Cu3Na2KSb2 (R-3m, rhombohedral), temperature: 300, doping: 20; r2SCAN's bands with HSE06's correction to the gap (without spin-orbit coupling); theoretical E_CBM − E_VBM of the bands used (negative for an overlap): 1.17 eV
Ir2RbAs2 (I4/mmm, tetragonal); r²SCAN; atomic volume: 23 Å^3/atom
Ag2MnHfSe4 (Pm); r2SCAN+rVV10; atomic volume: 23 Å^3/atom
TiK2H6 (P-62m, hexagonal); r2SCAN+rVV10; atomic volume: 11 Å^3/atom
AlScN2 (P3m1, trigonal), wavelength: 1064; at 1064 nm, r2SCAN carried to HSE06's gap by Miller's rule; maximum phase-matched effective nonlinear coefficient at 1064 nm: 7.26 pm/V; phase-matched second-harmonic figure of merit d_eff²/n³ at a fundamental wavelength of 1064 nm: 3.85 pm²/V²; orientationally averaged second-order non-linear coefficient d for a 1064 nm pump: 7.32 pm/V; maximum second-order NLO coefficient d with the second harmonic co-polarized with the 1064 nm pump: 9.58 pm/V
BaK4P2Se (I4/mcm, tetragonal); r2SCAN+rVV10, averaged at 300 K; average effective mass of holes: 0.56 mₑ
AsCl5 (Pmmn); HSE06; theoretical E_gap: 2.7 eV
Tl2Sb2TeSe3 (R3m, rhombohedral); r²SCAN; theoretical E_gap: 0.3 eV
OsSb2 (Pnnm), temperature: 300; Boltzmann equation in PBEsol; average phonon thermal conductivity at 300 K from Boltzmann transport with the PBEsol functional: 24.76 W/(m·K)
Bi4AuRb3 (P-4m2, tetragonal); PBE; total magnetic moment per atom: 0.0 Bohr magnetons per atom
RuLaB4 (Cmmm, orthorhombic); r²SCAN; mass per unit volume: 7.03 g/cm³; energy above the convex hull of competing phases: 96 meV atom⁻¹; cohesive energy per atom: 6.35 eV/atom; density of states at the Fermi energy: 0.13 per eV per atom
MgSc3O (Pm-3m, cubic); PBEsol; electron-phonon resistivity at 300 K: 24 μΩ cm
RaAg2Tl (Pmma); PBEsol with the coupling to phonons; Sommerfeld constant γ: 7.48 mJ/(mol K²)
ZrHf9 (P-6m2, hexagonal); r²SCAN; mass per unit volume: 12.54 g/cm³; energy above the convex hull of competing phases: 6 meV atom⁻¹; cohesive energy per atom: 6.29 eV/atom; density of states at the Fermi energy: 0.63 per eV per atom
Ga7Pt3 (Im-3m, cubic); r²SCAN; ΔEf: -0.6 eV/atom
CsGaCl4 (cesium tetrachlorogallate) (I4_1/a, tetragonal), gap: HSE06, wavelength: 589, thickness: 500; an independent-particle absorption spectrum (r2SCAN+rVV10, shifted to HSE06's gap); theoretical optical absorption edge minus bandgap: 0.14 eV; n at 589 nm: 1.64; birefringence value (Δn) at λ = 589 nm: 0.004